Computed values

K3IrF7 (space group Cm) / r²SCAN / μ_0M: 0.063 T
BaSrPt4Sn2 (space group No. 187) / r²SCAN / reflectance at 450 nm: 38 % / reflectance at 550 nm: 52 % / reflectance at 633 nm: 61 % / reflectance at 650 nm: 63 %
NaCu4Sb2 (space group No. 166) / r²SCAN / (ρλ)_max (worst transport axis): 765 ×10⁻¹⁶ Ω m²
AgCoSe2 (space group No. 166) / HSE / theoretical band gap E_g: 0.56 eV
SrBiFeO4 (space group No. 11) / r²SCAN+U / V_zz(Sr): -7.48 ×10²¹ V/m² / Sr quadrupolar asymmetry parameter η_Q: 0.64 / magnitude of the Sr quadrupole coupling constant: 55.2 MHz / highest-frequency Sr NQR line: 8.89 MHz / V_zz(Bi): -55.6 ×10²¹ V/m² / Bi quadrupolar asymmetry parameter η_Q: 0.07
UHSeI (space group No. 160) / r²SCAN+rVV10 / V_zz(H): -0.48 ×10²¹ V/m² / H quadrupolar asymmetry parameter η_Q: 0.00 / magnitude of the H quadrupole coupling constant: 0.033 MHz / highest-frequency H NQR line: 0.025 MHz / V_zz(Se): -0.72 ×10²¹ V/m² / Se quadrupolar asymmetry parameter η_Q: 0.00
La3RhPdPtSn3 (space group P-6) / r²SCAN / occupation n_5p per Sn atom: 2.7 / occupied Sn 5p band center relative to the Fermi level: -2.50 eV
STAS (Sr3Al3TaSi2O14) / r²SCAN / stiffness coefficient c11: 167 GPa / stiffness coefficient c12: 66.2 GPa / stiffness coefficient c13: 77.0 GPa / stiffness coefficient c33: 210 GPa / stiffness coefficient c44: 64.9 GPa / stiffness coefficient c14: -4.2 GPa
Cs2NaAu2 (space group No. 15) / r²SCAN / reflection dip wavelength λ_dip: 510 nm / R at the reflectance dip: 20 %
V3(PO4)2 (space group P21/c) / r²SCAN+U / formation energy per atom: -2.39 eV/atom
Y3Zr2N4 (space group No. 164) / r²SCAN+rVV10 / occupation n_4d per Y atom: 1.8 / occupied Y 4d band center relative to the Fermi level: -2.69 eV / occupation n_4d per Zr atom: 2.3 / occupied Zr 4d band center relative to the Fermi level: -3.93 eV / occupation n_2p per N atom: 4.1 / occupied N 2p band center relative to the Fermi level: -4.39 eV
Rb2CrF6 (space group No. 225) / r²SCAN+U shifted to the HSE06 gap / direct optical absorption onset E_onset at 10 μm⁻¹: 5.42 eV / optical absorption coefficient for vertical transitions at a wavelength of 589 nm: 0.00 per μm / ideal solar conversion efficiency of a 0.5 micron thick PV cell without phonon-assisted absorption: 0.5 %